At the PBE0-D3(BJ) level, the gas-phase reaction PbMe2 → PbMe + Me shows a Pb-C distance to the leaving ligand in the reactant of 2.278 Å, a total Wiberg-Mayer bond order to the leaving ligand of 0.93, a relaxed force constant of the bond that breaks of 157 N/m, a Bader charge on the leaving ligand in the reactant of -0.39 e and an electronic dissociation energy to unrelaxed fragments of 258 kJ/mol.